Calculated properties

U2RuC2 (I4/mmm)
functional: r2SCAN meta-GGA
theoretical density: 13.41 g/cc
E_coh: 6.82 eV/atom

SrCa₂TeO₆ (P-1, #2)
functional: r2SCAN meta-GGA
V/N: 13.5 Å3/atom

Mg₃MnO₄ (Pmmn, #59)
functional: r2SCAN+rVV10
E_f: -2.67 eV/atom

SrNiGe (P63/mmc)
functional: r2SCAN meta-GGA
magnetic moment per atom: 0.00 μB per atom

sodium hexafluorozirconate(IV) (P-62m, #189)
functional: r2SCAN meta-GGA
magnetic moment per atom: 0.00 μB per atom

RbBiIn₂O₆ (R-3, #148)
functional: r2SCAN meta-GGA
V/N: 18.9 Å3/atom

Al₃CrO₆ (R-3, #148)
functional: r2SCAN+U
maximum local moment m_max: 2.39 Bohr magnetons
magnetization: 0.00 T
energetic preference for ferromagnetism over the lowest-lying alternative ordering: -97 meV per magnetic atom

TlAlTe2 (I-42d)
functional: HSEsol
calculated band gap: 2.13 eV

CuPdO2 (Pmmm)
functional: r2SCAN meta-GGA
magnetic moment per atom: 0.00 μB per atom

Rh₂Ge₃Te₃ (R-3, #148)
functional: r2SCAN meta-GGA
calculated band gap: 0.45 eV

LuZnPSe (P3m1, #156)
functional: r2SCAN meta-GGA
E_f: -1.28 eV/atom

K₃TiS₄ (C2/m, #12)
functional: r2SCAN+rVV10
theoretical density: 2.06 g/cc
ΔE vs. competing phases: 152 meV atom⁻¹
E_coh: 3.84 eV/atom

KNaS₂ (P6₃/mmc, #194)
functional: HSE06, on r2SCAN+rVV10's cells
pressure derivative of the HSE06 energy gap: 22.1 meV per GPa

Na₂Au₂Si (Fdd2, #43)
functional: r2SCAN meta-GGA
calculated band gap: 0.00 eV

Si₂(NH₃)O₄ (R3, #146)
functional: HSE06 hybrid DFT
E_f: -1.85 eV/atom

rhenium tetraboride (P6₃/mmc, #194)
functional: r2SCAN meta-GGA
E_f: -0.20 eV/atom

ZrTa₃N₂ (P31m, #157), temperature: 2400
functional: PET-MAD, by classical dynamics at 300 K
linear thermal expansion coefficient at room temperature from molecular dynamics with a universal interatomic potential: 6.6 10⁻⁶/K

KAgTe (P4/nmm, #129)
functional: DD-r2SCANH with spin-orbit coupling
calculated band gap: 1.94 eV

Fe₈ZnC (C2/m, #12)
functional: r2SCAN meta-GGA
E_f: 0.08 eV/atom

rhombohedral perovskite caesium germanium bromide
functional: DFT (PBE)
theoretical density: 3.87 g/cc
E_coh: 2.86 eV/atom

GaTeI (Pnma, #62)
functional: r2SCAN+rVV10
V/N: 34.9 Å3/atom

ZnSc₂S₄ thiospinel, start: r²SCAN
functional: GW (G0W0@r2SCAN)
calculated band gap: 2.07 eV
experiment: band gap = 2.1 eV (spinel)

Tl2SiS3 (P-1)
functional: r2SCAN meta-GGA
theoretical density: 5.42 g/cc
ΔE vs. competing phases: -10 meV atom⁻¹
E_coh: 3.64 eV/atom
experiment: density = 5.57 g/cm³ (triclinic, calculated from lattice parameters, X-ray)

KNaSrSn (F-43m, #216)
functional: HSE06 hybrid DFT
calculated band gap: 1.22 eV

trigonal yttrium oxide sulfide
functional: r2SCAN meta-GGA
bulk elastic modulus: 127 GPa

MgNiPt₂B (P-62m, #189)
functional: r2SCAN meta-GGA
bulk elastic modulus: 190 GPa

EuAu2Al2 (I4/mmm)
functional: DFT (PBE)
theoretical density: 9.41 g/cc
ΔE vs. competing phases: -37 meV atom⁻¹
E_coh: 3.67 eV/atom
DOS at the Fermi level: 0.83 per eV per atom

Gd₃RhPt₂Sn₃ (P-62m, #189)
functional: DFT (PBE)
V/N: 22.1 Å3/atom

KGaRu₂O₆ (C2/m, #12)
functional: r2SCAN+rVV10
remark: the magnetic order is undecided
magnetic moment per atom: 0.20 μB per atom

Cs₂CdIBr₃ (P4/nmm, #129)
functional: r2SCAN+rVV10
E_f: -1.58 eV/atom

Cs3RbSi4 (Cc)
functional: r2SCAN meta-GGA
E_f: -0.15 eV/atom

Na₂PtH₄ (I4/mmm, #139)
functional: the RPA on formation and cohesion (on PBE's orbitals)
RPA formation energy: -0.38 eV/atom